Calculated properties

When LaMgAg intermetallic (No. 189) (geometry optimized at the r²SCAN level) is calculated with HSE06, the specific Sharvin conductance, (0001) plane is 0.597 ×10¹⁵ S/m², the specific Sharvin conductance, (10-10) plane is 0.365 ×10¹⁵ S/m², the specific Sharvin conductance, (11-20) plane is 0.370 ×10¹⁵ S/m² and the specific Sharvin conductance, (10-11) plane is 0.553 ×10¹⁵ S/m².
When Mg<sub>3</sub>Au intermetallic (No. 165) (geometry optimized at the r²SCAN level) is calculated with PBEsol, the specific Sharvin conductance, (0001) plane is 0.409 ×10¹⁵ S/m², the specific Sharvin conductance, (10-10) plane is 0.488 ×10¹⁵ S/m², the specific Sharvin conductance, (11-20) plane is 0.503 ×10¹⁵ S/m² and the specific Sharvin conductance, (10-11) plane is 0.476 ×10¹⁵ S/m².
We ran PBEsol on cubic SnP (remark: not checked against measurements) and found that its specific Sharvin conductance, (001) plane is 0.754 ×10¹⁵ S/m², its specific Sharvin conductance, (110) plane is 0.858 ×10¹⁵ S/m², its specific Sharvin conductance, (111) plane is 0.902 ×10¹⁵ S/m² and its direction-averaged specific Sharvin conductance is 0.842 ×10¹⁵ S/m².
When RbTe<sub>2</sub>O<sub>6</sub> (No. 227) (geometry optimized at the r²SCAN level) is calculated with r2SCAN + spin-orbit coupling (remark: its Fermi surface is small, so slight doping could change this greatly), the specific Sharvin conductance, (001) plane is 0.0457 ×10¹⁵ S/m², the specific Sharvin conductance, (110) plane is 0.0500 ×10¹⁵ S/m² and the specific Sharvin conductance, (111) plane is 0.0515 ×10¹⁵ S/m².
When Zr<sub>3</sub>Rh<sub>5</sub> intermetallic (No. 63) (r²SCAN geometry, b < c < a setting) is calculated with HSE06, the specific Sharvin conductance, (001) plane is 0.258 ×10¹⁵ S/m², the specific Sharvin conductance, (100) plane is 0.289 ×10¹⁵ S/m², the specific Sharvin conductance, (010) plane is 0.275 ×10¹⁵ S/m², the specific Sharvin conductance, (110) plane is 0.280 ×10¹⁵ S/m², the specific Sharvin conductance, (101) plane is 0.288 ×10¹⁵ S/m² and the specific Sharvin conductance, (011) plane is 0.272 ×10¹⁵ S/m².
We ran HSE06 on Ba<sub>2</sub>Pd<sub>5</sub>Ge<sub>4</sub> (barium palladium germanide) (No. 64) (after r2SCAN structural relaxation, unit cell with c < a < b) and found that its specific Sharvin conductance, (111) plane is 0.296 ×10¹⁵ S/m².
We ran HSE06 on ZrCuSi (zirconium copper silicide) (No. 62) (r2SCAN-relaxed structure, b < a < c) and found that its specific Sharvin conductance, (001) plane is 0.315 ×10¹⁵ S/m², its specific Sharvin conductance, (100) plane is 0.456 ×10¹⁵ S/m², its specific Sharvin conductance, (010) plane is 0.342 ×10¹⁵ S/m², its specific Sharvin conductance, (110) plane is 0.363 ×10¹⁵ S/m², its specific Sharvin conductance, (101) plane is 0.419 ×10¹⁵ S/m² and its specific Sharvin conductance, (011) plane is 0.341 ×10¹⁵ S/m².
When Zr<sub>4</sub>CuP (zirconium copper phosphide) (No. 124) (geometry optimized at the r²SCAN level) is calculated with PBEsol, the specific Sharvin conductance, (001) plane is 0.535 ×10¹⁵ S/m², the specific Sharvin conductance, (100) plane is 0.388 ×10¹⁵ S/m², the specific Sharvin conductance, (110) plane is 0.397 ×10¹⁵ S/m², the specific Sharvin conductance, (101) plane is 0.499 ×10¹⁵ S/m² and the specific Sharvin conductance, (111) plane is 0.482 ×10¹⁵ S/m².
We ran PBEsol on ScIrGe (Pnma) (r2SCAN structure, axes b < a < c) and found that its specific Sharvin conductance, (001) plane is 0.182 ×10¹⁵ S/m², its specific Sharvin conductance, (100) plane is 0.153 ×10¹⁵ S/m², its specific Sharvin conductance, (010) plane is 0.194 ×10¹⁵ S/m², its specific Sharvin conductance, (110) plane is 0.184 ×10¹⁵ S/m², its specific Sharvin conductance, (101) plane is 0.175 ×10¹⁵ S/m² and its specific Sharvin conductance, (011) plane is 0.202 ×10¹⁵ S/m².
When ScRhSi2 (Pnma) (r2SCAN structure, axes b < a < c) is calculated with r²SCAN, the specific Sharvin conductance, (001) plane is 0.0936 ×10¹⁵ S/m², the specific Sharvin conductance, (100) plane is 0.184 ×10¹⁵ S/m², the specific Sharvin conductance, (010) plane is 0.269 ×10¹⁵ S/m², the specific Sharvin conductance, (110) plane is 0.255 ×10¹⁵ S/m², the specific Sharvin conductance, (101) plane is 0.165 ×10¹⁵ S/m² and the specific Sharvin conductance, (011) plane is 0.250 ×10¹⁵ S/m².
We ran PBEsol on CaMgPd (Pnma) (r2SCAN structure, axes b < a < c) and found that its specific Sharvin conductance, (001) plane is 0.410 ×10¹⁵ S/m², its specific Sharvin conductance, (100) plane is 0.433 ×10¹⁵ S/m², its specific Sharvin conductance, (010) plane is 0.456 ×10¹⁵ S/m², its specific Sharvin conductance, (110) plane is 0.487 ×10¹⁵ S/m², its specific Sharvin conductance, (101) plane is 0.422 ×10¹⁵ S/m² and its specific Sharvin conductance, (011) plane is 0.466 ×10¹⁵ S/m².
We ran r²SCAN on Y<sub>2</sub>Ni<sub>2</sub>Sn intermetallic (No. 71) (structure optimized with r2SCAN, axes chosen so that c > b > a) and found that its specific Sharvin conductance, (111) plane is 0.485 ×10¹⁵ S/m².
We ran LAK on MgPd<sub>2</sub> intermetallic (No. 62) (r2SCAN-relaxed structure, b < a < c) and found that its specific Sharvin conductance, (111) plane is 0.412 ×10¹⁵ S/m².
When Li<sub>4</sub>RhH<sub>4</sub> (lithium rhodium hydride) (No. 87) (geometry optimized at the r²SCAN level) is calculated with HSE06, the specific Sharvin conductance, (001) plane is 0.422 ×10¹⁵ S/m², the specific Sharvin conductance, (100) plane is 0.299 ×10¹⁵ S/m², the specific Sharvin conductance, (110) plane is 0.294 ×10¹⁵ S/m², the specific Sharvin conductance, (101) plane is 0.411 ×10¹⁵ S/m² and the specific Sharvin conductance, (111) plane is 0.394 ×10¹⁵ S/m².
We ran r²SCAN on Cs<sub>5</sub>Hg<sub>19</sub> intermetallic (No. 87) (geometry optimized at the r²SCAN level) and found that its specific Sharvin conductance, (001) plane is 0.115 ×10¹⁵ S/m², its specific Sharvin conductance, (100) plane is 0.183 ×10¹⁵ S/m², its specific Sharvin conductance, (110) plane is 0.181 ×10¹⁵ S/m², its specific Sharvin conductance, (101) plane is 0.158 ×10¹⁵ S/m² and its specific Sharvin conductance, (111) plane is 0.166 ×10¹⁵ S/m².
We ran HSE06 on SrHg<sub>2</sub>In<sub>2</sub> intermetallic (No. 139) (geometry optimized at the r²SCAN level) and found that its specific Sharvin conductance, (001) plane is 0.417 ×10¹⁵ S/m², its specific Sharvin conductance, (100) plane is 0.544 ×10¹⁵ S/m², its specific Sharvin conductance, (110) plane is 0.532 ×10¹⁵ S/m², its specific Sharvin conductance, (101) plane is 0.549 ×10¹⁵ S/m² and its specific Sharvin conductance, (111) plane is 0.533 ×10¹⁵ S/m².